Calculations on the (110) facet of Nowotny–Juza LiCdAs (slab thickness = 11.2 Å) with PBEsol+D3(BJ) yield an ionization potential of 4.3 eV.